Computed values

B3N2P (P3m1), C substituting for N (site 2 of 2), 1 in 8
functional: PW91
remark: doubtful: it includes the strain energy of another functional's geometry
substitution energy: 0.8 eV